First-principles data

formula; space group; functional; remark; relative energy vs. the Cmmm polymorph [meV per atom]
L11 PtCu; R-3m, no. 166; MEAM (force field); -; -126.0
TaW; R-3m, no. 166; LDA; doubtful: it includes the strain energy of another functional's geometry; 489.8
CrVO4; Imma, no. 74; rSCAN; doubtful: it includes the strain energy of another functional's geometry; 5.54
CoFe; R-3m, no. 166; PBE+rVV10L; doubtful: it includes the strain energy of another functional's geometry; 34.91